Ca3NSb [P63/mmc] by LDA => lowest optical phonon frequency at Γ (imaginary shown as negative) 63.29 cm-1